DFT results

InBiCl6 [C2] by r2SCAN+rVV10 → EFG tensor eigenvalue V_zz for Bi 5.84 ×10²¹ V/m², Bi quadrupolar asymmetry parameter η_Q 0.38, abs(C_Q) for Bi 59.6 MHz, position of the highest-frequency peak in the bismuth NQR spectrum 9.82 MHz, EFG tensor eigenvalue V_zz for In -0.87 ×10²¹ V/m², In quadrupolar asymmetry parameter η_Q 0.60
Zn2Mg6Ca [P4/mmm] by r2SCAN → worst-axis ρ_0λ 11.0 ×10⁻¹⁶ Ω m²
PuPaZn2O8 [Cmmm] by r2SCAN → nearest-neighbour bond length d(Pu–O) 1.82 Å, nearest-neighbour bond length d(Zn–O) 1.93 Å, nearest-neighbour bond length d(Pa–O) 2.04 Å
PtGdSbO6 [P312] by r2SCAN → G 68.0 GPa, Young modulus 179 GPa, Poisson's ratio ν 0.32, mass density 8.05 g/cc, bulk modulus B 154 GPa, universal anisotropy index A^U 0.48